Computed values

a shorted capacitor of wurtzite Al0.67Sc0.33N (0001) between Pt(111) electrodes, 8 cation planes thick, ordered alloy with zigzag chains of the rarer cation, fcc Pt strained to fit the film, abrupt single-domain model, polarized from bottom to top, with one N vacancy in the layer of cation plane 5 from the bottom, one per 55 Å², neutral cell, planes counted from the interface that the polarization points away from by r2SCAN+rVV10 (remark: not checked against measurements) → defect-induced band shift relative to the Fermi level in cation plane 7 -0.36 eV, defect-induced band shift relative to the Fermi level in cation plane 8 -0.16 eV